DFT results

Ag₂PbNpCl₈ (#2)
functional: r²SCAN+rVV10
hole mass (at 6° from [110]): 0.97 m_e
hole mass (at 12° from the normal to the ab plane): 1.1 m_e
hole mass (at 12° from [1−10]): 15 m_e